aqueous [YF(H2O)7]²⁺, dodecahedral, singlet; B3LYP-D4/C-PCM with 12 explicit outer waters; average Y–F bond length: 2.216 Å; Y–water bond distance (avg.): 2.442 Å; number of hydrogen bonds accepted from the solute by outer-shell water molecules: 14; H-bond count with outer waters (solute as acceptor): 7
[YF3(H2O)4] (solvent: water), capped octahedral, singlet; B3LYP-D4/C-PCM with 12 explicit outer waters; average Y–F bond length: 2.188 Å; Y–water bond distance (avg.): 2.432 Å; number of hydrogen bonds accepted from the solute by outer-shell water molecules: 8; H-bond count with outer waters (solute as acceptor): 6